Computed values

| formula | case | theory | remark | ⁷¹Ga quadrupolar coupling constant C_Q [MHz] |
|---|---|---|---|---|
| amorphous InGaZnO_x (In/Ga/Zn molar ratio 1/2/1) | Ga atom (bonded to 4 O at 1.80 to 1.85 Å), no defects, quench #6 | HSE06 on r2SCAN geometries | such values missed their lab check; a learned potential made the glass | -9.0 |